Calculated properties

compound  space group  theory  result
AgSn2Sb2  C2/m  r²SCAN+rVV10  mean Bader charge (Ag) 0.02 e; mean Bader charge (Sn) 0.26 e; mean Bader charge (Sb) -0.27 e
Cl8MnSn2Tl  #2  r²SCAN+U+rVV10  mean Bader charge (Tl) 0.80 e; mean Bader charge (Mn) 1.59 e; mean Bader charge (Sn) 1.35 e; mean Bader charge (Cl) -0.64 e
C14H18Cl2HgN2  #117  r²SCAN+rVV10  mean Bader charge (N) -1.31 e; mean Bader charge (H) 0.05 e; mean Bader charge (Hg) 0.98 e; mean Bader charge (C) 0.14 e; mean Bader charge (Cl) -0.65 e
Ba3Sb2  #164  r²SCAN+rVV10  mean Bader charge (Ba) 1.26 e; mean Bader charge (Sb) -1.89 e